Computed values

Al on Ga's site near the interface of amorphous Al2O3 on amorphous InGa3Zn2O8, 1.1 Å into the amorphous InGa3Zn2O8 from interface 1, at a site bonded to 4 O | HSE06 hybrid DFT (remark: one site in one model; shallow levels aren't counted; includes a wider rearrangement of the stack) | stable charge across the gap of amorphous InGa3Zn2O8 0.00 e